DFT results

| crystal | case | functional | remark | harmonic free energy of adsorption at 10 Pa (200 °C) [eV] | harmonic free energy of adsorption at 10 Pa (300 °C) [eV] | harmonic free energy of adsorption at 10 Pa (400 °C) [eV] |
|---|---|---|---|---|---|---|
| adsorbed acacH on Mo(321) | Hacac: acetylacetone (enol) | rev-vdW-DF2 | this method missed its lab check on binding energies | -1.45 | -1.15 | -0.86 |
| C2H6(ads) on Ir(211) | - | rev-vdW-DF2 | this method missed its lab check on binding energies | 0.61 | 0.81 | 1.02 |
| cyclo[C(CH2CH3)CH2CH2CH2CH2CH] adsorbed on Ru(10-15) | - | rev-vdW-DF2 | this method missed its lab check on binding energies | -0.81 | -0.52 | -0.23 |
| AlH2Cp adsorbed on Al/Ir-terminated IrAl(110) | - | RPBE//rev-vdW-DF2 | the same calculation in rev-vdW-DF2 missed its lab check on binding energies; a bond is so stretched that an adsorbate may be little more than its pieces | -1.04 | -0.73 | -0.42 |